ordered Lu3Ta0.5Nb0.5O7 (C2/m, monoclinic) / PBE / mass per unit volume: 9.285 g/cm³ / mean nearest-neighbor separation: 2.068 Å / a-axis length: 7.238 Å / b-axis lattice constant: 10.38 Å / unit-cell edge length c: 7.371 Å / lattice angle β of the conventional cell: 90.04 deg
ordered W0.5Mo0.5N (P3m1, trigonal), (11-20) slab, 7.3-Å-thick slab / PBE (remark: doubtful: it includes the strain energy of another functional's geometry) / surface energy γ: 1.3 J m-2
ordered Ge0.5Si0.5O2 (P2_1/c, monoclinic), (001) slab, 7.0-Å-thick slab / PBE+D3 (remark: doubtful: it includes the strain energy of another functional's geometry) / surface energy γ: 1.6 J m-2
CaBiS2F (P4/nmm, tetragonal), freestanding sheet, 1 layer thick / PBE+D3(BJ) / calculated minimum direct band gap: 0.783 eV